Simulation summary

compound  symmetry  case  method  result  experiment
SiSn  Pmm2, No. 25  -  DFT (PBE)  volume 27.8 Å³ per atom  -
Li₂BiPO₆  P4/m, No. 83  at a pressure of 6 GPa  PET-OMAD-S (machine-learned potential)  volume 9.9 Å³ per atom  -
zinc-blende AlP  F-43m  -  GW (G0W0@PBE)  calculated smallest direct gap 4.179 eV  smallest direct gap = 3.63 eV (zincblende, 4 K, optical)
CuAu-ordered Ga2PAs  P-4m2  -  DFT (PBEsol)  calculated band gap 1.04 eV  GaP0.5As0.5 (alloy, F-43m): band gap = 2.05 eV
ZrMoSe2Te2  Cm  +2% uniaxial strain along [001], other dimensions held  PBE+D3(BJ)  density of states within about 0.2 eV of the Fermi level 0.558 states/eV per atom; energy relative to the unstrained cell 2.834 meV/atom; uniaxial stress, positive in tension 1.957 GPa  -
K₃Fe₂Cl₇  I4/mmm, No. 139  -  PET-OMat-S (machine-learned potential)  elastic constant C44 9.27 GPa; Poisson's ratio (Hill average) 0.294; longitudinal speed of sound in a polycrystal 3.752 km/s; transverse speed of sound in a polycrystal 2.027 km/s; elastic Debye temperature 227.3 K  -
GeSi₂O₆  C222, No. 21  uniaxially strained by -0.8% along [100]  DFT-LDA  calculated smallest direct gap 4.304 eV  -
Sn₂ZrTiO₆  Pmm2, No. 25  -  DFT (r2SCAN)  energy of formation -2.56 eV per atom  -